rhombohedral KLa2TaO6 in R3, titanium incorporated on the tantalum sublattice, 1-in-4 replacement / DFT (PBEsol) / energy of substitution 2.40 eV
monoclinic ordered Cd0.2Zn0.8S0.4Te0.6 in Cm / PET-OMat-S (machine-learned potential) / compression modulus 48 GPa